Formula	System	Functional	Remark	Optical permittivity along a	Optical permittivity along b	Optical permittivity along c
TiO$_{2}$ in its rutile form	(111) film strained to 50% of the lattice mismatch with WO$_{2}$, space group C2/c, ideal rutile axes with a ≤ b	GGA-PBEsol	the same calculation in PBEsol on the r2SCAN+rVV10 structure missed its lab check	6.72	6.72	8.46